First-principles data

At the DFT (r2SCAN) level, NiP [P6$_3$/mmc, #194] shows an E$_f$ of -0.42 eV per atom.